With DFT-PBEsol, we obtain for W3MoO12 [R-3] a formation enthalpy of -2.16 eV per atom.
With DFT-PBEsol, we obtain for orthorhombic GeSiO4 [C2221] a conduction-band effective mass of 0.54 mₑ.
With PBE+U, we obtain for CuCdVO4 [Cmcm] a magnetic moment of 0.00 μ_B/atom.
Calculations on tetragonal BaHI [P4/nmm] (shear strain of +2.25% between the [100] and [001] directions) with DFT-HSE06 yield a calculated E_gap of 3.82 eV.
With Stillinger-Weber (force field), we obtain for trigonal HgZnSe2 [P3m1] (P3m1 chemical order, 38% hetero-pairs) a G_Hill of 22.72 GPa, an E_VRH of 60.42 GPa, a C11 of 100.1 GPa, a C12 of 47.24 GPa, a C13 of 38.64 GPa and a C33 of 85.67 GPa.
Calculations on monoclinic Lu2Mn3Sb3O14 [C2/m] with PBE+U yield an atomic volume of 12.2 Å3/atom.
Calculations on trigonal MnAs2O6 [P-31m] (-0.8% [11-20] uniaxial strain) with DFT-PBE yield an atomic volume of 10.8 Å3/atom.
Calculations on orthorhombic TiNb2Si6 [C222] with DFT-PBEsol yield a formation enthalpy of -0.68 eV per atom.